Calculated properties

titanium oxyfluoride (TiOF2) (space group P4bm, no. 100) was studied in r2SCANh, where its V/N equals 14 Å³ per atom.
Within r2SCAN, NaScB4 (space group P6/mmm, no. 191) is found to have a V/N of 11 Å³ per atom.
GeSiS3 (space group P21/c) was studied in r2SCAN+rVV10, where its V/N equals 23 Å³ per atom.
Cs3CuSi4 (space group Pmmn, no. 59) was studied in HSE06, where its V/N equals 35 Å³ per atom.